Simulation summary

DFT (r2SCAN) predicts that WMo2Ru3 [P-6m2] has a density of states within about 0.4 eV of the Fermi level of 0.866 states/eV per atom.
r2SCAN+rVV10 predicts that a neutral Si vacancy (site 3 of 3) in Mn3Fe8Si5 [Pm-3m] (32-atom cell, from the pure elements) (remark: doubtful) has a formation energy of 3.65 eV.
HSE06+D3(BJ) predicts that AlTeBr [P-1] has a calculated band gap of 2.68 eV.
DFT (PBEsol) predicts that KLaHf2O6 [C2/m] has a formation energy of -3.23 eV per atom.
MACE-MPA-0 (machine-learned potential) predicts that PdNi2 [Immm] has a volume of 12.5 Å³ per atom.
hybrid DFT (HSE06) predicts that a Si_Bi center in Ca4BiTe2I [I4/mmm] (1/4 substitution) has a net spin moment of the cell of 1 μB and a largest spin moment on one atom of 0.452 μB.
PBEsol+DMFT gives VCo3(0001) [R-3m] (t_film = 13.9 Å) a largest lasting moment of a d shell in the paramagnet of 0.529 μB, a largest instantaneous moment of a d shell of 1.962 μB and a mass enhancement of the quasiparticles of 1.677.
DFT (r2SCAN) predicts that a neutral V_Ni center (6-fold site) in AuNi5Te8 [I-4m2] (supercell size: 28 atoms, reference: pure elements) has a formation energy of 1.35 eV.
DFT (r2SCAN) predicts that a (10-10) thin film of YRhZn (around 12 Å in thickness, indices relative to the ordered structure's axes, outermost Rh exchanged for Pd) has a calculated band gap of 0.00 eV.
DFT (PBEsol) gives In2GaAlAs4 [R3m] a calculated gap between filled and empty levels of 0.000 eV.
MACE-MPA-0 (machine-learned potential) gives CoCu8 [I4/mmm] a formation energy of 0.08 eV per atom.
DFT (LDA) gives Al4GaN3As2 [P1] a calculated band gap of 1.07 eV.